{"compound": "V_O near the interface of m-HfO2 (001) over amorphous SiO2", "system": "0.2 Å into the monoclinic HfO2 from interface 1, at a site bonded to 2 Hf + 1 Si", "method": "HSE06", "remark": "one site in one model; this method missed its lab check", "optical charge-transition level (0 → -1) above EV of m-HfO2 [eV]": 6.09, "Franck-Condon shift in the final state of the 0 → -1 charge transition [eV]": 0.77, "optical charge-transition level (-1 → 0) above EV of m-HfO2 [eV]": 4.13, "Franck-Condon shift in the final state of the -1 → 0 charge transition [eV]": 1.19, "ΔQ (0/-1) [amu^½ Å]": 4.7}
{"compound": "CuAl2", "space_group": "#140", "system": "vacancy-mediated Mg diffusion, Al-site substitutional–vacancy pair, vacancy also on the Al site", "method": "PBEsol on r2SCAN geometries", "remark": "the same calculation in r2SCAN missed its lab check; an upper bound", "Ea for diffusion at constant cv [eV]": 0.48}
{"compound": "β-phase Si3N4 (0001) surface with areal densities of 6.0 NH2/nm² and 6.0 NH/nm²", "system": "gain peak (mostly the scissor of NH2 bonded to two Si) in the infrared difference spectrum (after less before, reacting groups only, field normal to the surface, 20 cm-1 line width) of the step N-H* + MoF6 → N-MoF5* + HF, cell covering 1.5 square nanometres", "method": "r2SCAN+rVV10", "remark": "not checked against measurements; the product may have lower forms", "gain in integrated IR intensity per cell, taken as that of one line of matching height [km/mol]": 22}
{"compound": "free-standing HfO2 slab (parent phase: polar orthorhombic Pca21, orientation: (001), cation layers: 8)", "system": "polarization along c, 1 F⁻ adsorbed on the positive surface and 1 O replaced by F on the negative surface per 26 Å² cell", "method": "r2SCAN+rVV10", "remark": "not checked against measurements", "percentage change from bulk in the separation of cation layers 7 and 8 (labelled from the positively polarised face) [%]": -1.0}
{"compound": "gas-phase reaction Ni(CH2CHCH2)2 → Ni + CH2CHCH2CH2CHCH2", "method": "PBE0-D3(BJ)", "remark": "the same calculation in ωB97M-V missed its lab check on main-group barriers; the saddle lies below the separated products; the products need a change of spin", "activation enthalpy at 298 K (one step) [kJ mol⁻¹]": 132.0, "activation entropy at 298 K and 1 bar (one step) [J/(mol K)]": -9}
{"compound": "MnP-type NiSi", "space_group": "Pnma", "system": "Mn migration by the vacancy mechanism, path: the lowest for long-range travel, on Ni's site, paired with a vacancy of Ni", "method": "PBEsol", "remark": "a rival form or path lies close; it may have changed its form; not checked against measurements", "Em at -2% biaxial (001) in-plane strain [eV]": 2.345, "Em at +2% biaxial (001) in-plane strain [eV]": 2.309}
{"compound": "cubic In2O3", "system": "(Ti_In–V_In) defect complex, charge -1, spin 1/2, on the In site with 6 O at a mean 2.18 Å and the In site with 6 O at a mean 2.19 Å, about C1 symmetry, nucleus: In with 6 O at 2.13 to 2.23 Å, 4.7 Å from the atom with the most spin", "method": "r2SCAN on HSE06 geometries", "remark": "this charge is never the stable one", "spin-up minus spin-down electron count in the atom's Voronoi cell [electrons]": 0.000}
{"compound": "the gas-phase dissociative electron attachment e⁻ + CF3CF=CHF → CHF=CF⁻ + CF3", "system": "parent molecule: (Z)-1,2,3,3,3-pentafluoropropene", "method": "PBE0-D3(BJ)//ωB97X-D3(BJ)", "remark": "not checked against measurements", "thermochemical reaction threshold ΔE(0 K) [eV]": 2.71}
{"compound": "ZnO", "system": "point defect Au_Zn, off-site Au, q = -1, direction-averaged, carrier scattering not included", "method": "r2SCAN + T-matrix and Boltzmann transport", "remark": "this method missed its lab check on dopants that give free carriers; the defect's scattering is probably a little low", "defect concentration nd that lowers κL by 10% at 300 K [cm^-3]": 4.7e+18, "defect concentration nd that lowers κL by 50% at 300 K [cm^-3]": 9.1e+19}
{"compound": "bilayer of α-In2Se3 (fourfold side up) on α-In2Se3 (fourfold side down) midway between AbBcA BaCcB and AbBcA CbAaC stacking", "system": "with +4% biaxial strain applied, stacking notation starts at the bottom, capitals mark anions", "method": "rev-vdW-DF2", "remark": "not checked against measurements; rough, as the gap is nearly or fully closed; sensitive to the choice of valence shells", "stacking energy with respect to AbBcA BaCcB [meV per unit cell]": 31.05, "distance from the top atomic plane of the lower layer to the bottom atomic plane of the upper layer [Å]": 2.949}
{"compound": "MgCp2 adsorbed on bare Ru(0001)", "system": "undissociated, 0.99 molecules/nm²", "method": "r2SCAN+rVV10", "remark": "partly dissociated, with a bond stretched by over 18%", "closest bonding distance of adsorbate Mg to surface Ru [Å]": 2.59, "closest bonding distance of adsorbate C to surface Ru [Å]": 2.29, "closest bonding distance of adsorbate H to surface Ru [Å]": 1.87, "largest Mg-C bond length change upon adsorption [Å]": 1.282, "largest C-H bond length change upon adsorption [Å]": 0.071, "largest C-C bond length change, adsorbed minus free molecule [Å]": 0.037}
{"compound": "Ge dangling bond, two Ge and one Si backbonds, near the SiO2/Si0.25Ge0.75(001) interface with relaxed Si0.25Ge0.75", "system": "0.5 Å into the Si0.25Ge0.75 from interface 2, total charge 0, reaction: Ge• + H2 → Ge-H + H", "method": "r2SCAN", "remark": "one path at one site in one model; the released atom ends up bonded, not free; the reactants have a lower arrangement; the same calculation in HSE06 missed its lab check", "activation energy of the forward reaction [eV]": 0.25, "reaction energy [eV]": -0.68}
{"compound": "bare Mo(110)", "system": "Mo atom (bonded to 5 Cl, and to 2 Mo of the surface) of intact adsorbed MoCl5, coverage 0.89 per nm²", "method": "r2SCAN ΔSCF on r2SCAN+rVV10 geometries", "remark": "not checked against measurements; may be in another magnetic state; at best metastable, as a reacted form is lower; less sure for a transition metal in a compound", "vacuum-referenced Mo 3d5/2 binding-energy shift from Mo bonded to 6 C in gas-phase molybdenum hexacarbonyl (using the adsorbate-free surface's work function) [eV]": -2.24, "initial-state part of the Mo 3d5/2 shift (relative to Mo bonded to 6 C in gaseous hexacarbonylmolybdenum, after adding the adsorbate-free surface's work function) [eV]": 0.93, "final-state (screening) part of the Mo 3d5/2 shift (relative to Mo bonded to 6 C in gaseous hexacarbonylmolybdenum, after adding the adsorbate-free surface's work function) [eV]": -3.17}
{"compound": "amorphous In-Ga-Zn oxide (In:Ga:Zn = 5:1:3)", "system": "Zn atom (neighbours O at 1.87, 2.02 and 2.31 Å; H at 1.60 Å; nearest metal Zn at 2.88 Å; 1.6 Å from the defect) at an O vacancy holding one H (charge +1; as H on metal; the missing O was bonded to 3 In and 1 Zn; nearest metals Zn at 1.8 Å, In at 2.2 Å, In at 2.3 Å, In at 2.5 Å and In at 3.6 Å)", "method": "HSE06 on r2SCAN geometries", "remark": "such values missed their lab check; a learned potential made the glass", "⁶⁷Zn quadrupole coupling C_Q (eQV_zz/h) [MHz]": 39.0, "electric field gradient asymmetry parameter": 0.73}
{"compound": "InAs (F-43m) with Si on 3.7% of the In sites (6.6×10²⁰ cm⁻³)", "system": "periodic array of neutral dopants, at the undoped r2SCAN+rVV10 lattice, no spin-orbit coupling", "method": "LAK on r2SCAN geometries", "remark": "not checked against measurements", "EF − EC (rigid-band approximation, undoped host at the same electron concentration) [eV]": 1.214, "rigid-band DOS at EF of the host at the same n-type carrier concentration [per eV per cm³]": 3.6e+21}
{"compound": "InAs", "space_group": "#216", "system": "30° partial dislocation of Shockley type, Burgers vector 1/6⟨112⟩, line along ⟨110⟩, glide plane (111), core structure: glide set, with its core atoms paired along the line, dipole array with cores 21 Å apart", "method": "r2SCAN", "remark": "the same calculation in HSE06 missed its lab check; the cell has little or no gap, so it may not be converged; bands overlap or are partly filled", "energy of the highest occupied state above the bulk valence band maximum, taken over both cores, for a bulk band gap of 0.08 eV [eV]": 0.17, "E_LUMO − E_VBM(bulk), lowest over both cores (bulk Eg = 0.08 eV) [eV]": 0.15}